At the r²SCAN level, TbThNi2 [Amm2] shows a shear modulus of 24 GPa and a Young modulus of 65 GPa.

At the r²SCAN+rVV10 level, CaPtGa4 [Cmcm, no. 63] shows a shear modulus of 42 GPa and a Young modulus of 108 GPa.

According to r²SCAN, ordered CdTe0.2S0.8 [I-4m2, no. 119] has a shear modulus of 16 GPa and a Young modulus of 44 GPa.

At the GGA-PBEsol level, FeB2 [Pnma, no. 62] shows a shear modulus of 249 GPa and a Young modulus of 597 GPa.

At the r²SCAN level, Mg14ZnAl [P-6m2] shows a shear modulus of 23 GPa and a Young modulus of 59 GPa.

According to r²SCAN+rVV10, Ho5BiTe5 [C2/m, no. 12] has a shear modulus of 35 GPa and a Young modulus of 86 GPa.

At the r²SCAN+rVV10 level, lorandite (TlAsS2) shows a shear modulus of 10 GPa and a Young modulus of 27 GPa.

At the GGA-PBEsol level, kotulskite (PdTe) shows a shear modulus of 23 GPa and a Young modulus of 65 GPa.

According to r²SCAN, LaNiGa2 [Cmmm, no. 65] has a shear modulus of 49 GPa and a Young modulus of 125 GPa.

According to r²SCAN, NiCu2Zn [P4/mmm, no. 123] has a shear modulus of 71 GPa and a Young modulus of 186 GPa.

At the GGA-PBEsol level, Ti3Ta2C4 [C2/m, no. 12] shows a shear modulus of 163 GPa and a Young modulus of 398 GPa.

According to r²SCAN+rVV10, Heusler ThAu2In has a shear modulus of 24 GPa and a Young modulus of 68 GPa.

According to r²SCAN, Fe5Ni3 [Cmmm] has a shear modulus of 77 GPa and a Young modulus of 202 GPa.

According to r²SCAN, YAu3Zn2 [Pnma, no. 62] has a shear modulus of 28 GPa and a Young modulus of 76 GPa.

At the r²SCAN level, Ba4Nb25O40 [P2/m] shows a shear modulus of 87 GPa and a Young modulus of 225 GPa.

At the r²SCAN+U level, Li2Mn2Si2O7 [Ama2, no. 40] shows a shear modulus of 51 GPa and a Young modulus of 132 GPa.

According to r²SCAN, Ag6SnO4(SO4) [I41/amd, no. 141] has a shear modulus of 16 GPa and a Young modulus of 44 GPa.

At the r²SCAN level, Zn3BeTe4 [P-43m] shows a shear modulus of 28 GPa and a Young modulus of 72 GPa.

According to r²SCAN, PtPbSb [P2/m, no. 10] has a shear modulus of 29 GPa and a Young modulus of 77 GPa.

According to r²SCAN, DyTl [Pm-3m, no. 221] has a shear modulus of 20 GPa and a Young modulus of 54 GPa.

At the r²SCAN level, Sr7Pa4WF44 [P1, no. 1] shows a shear modulus of 14 GPa and a Young modulus of 37 GPa.

At the r²SCAN level, La2BiTe [I41/amd, no. 141] shows a shear modulus of 29 GPa and a Young modulus of 75 GPa.

According to GGA-PBEsol, inverse perovskite Sc3AlC has a shear modulus of 88 GPa and a Young modulus of 207 GPa.

At the r²SCAN level, Sc2SeS2 [C2/m] shows a shear modulus of 40 GPa and a Young modulus of 99 GPa.

According to r²SCAN, AgHg2AlS4 [I-42m] has a shear modulus of 17 GPa and a Young modulus of 47 GPa.

According to r²SCAN+rVV10, Ga2SiTe [I-42d] has a shear modulus of 36 GPa and a Young modulus of 89 GPa.

At the r²SCAN level, Ho4Ga3Ge [Pmm2, no. 25] shows a shear modulus of 54 GPa and a Young modulus of 133 GPa.

At the r²SCAN level, HfV2Al4 [I4/mmm] shows a shear modulus of 99 GPa and a Young modulus of 235 GPa.

According to r²SCAN, monoclinic Ag2Mo2O7 [P21/c, no. 14] has a shear modulus of 18 GPa and a Young modulus of 50 GPa.

At the r²SCAN level, Fe5Ni7 [P4/mmm, no. 123] shows a shear modulus of 94 GPa and a Young modulus of 244 GPa.

At the r²SCAN+U level, MnSiO3 clinopyroxene shows a shear modulus of 48 GPa and a Young modulus of 121 GPa.

According to r²SCAN, Ba2GdO4 [I4/mmm, no. 139] has a shear modulus of 43 GPa and a Young modulus of 110 GPa.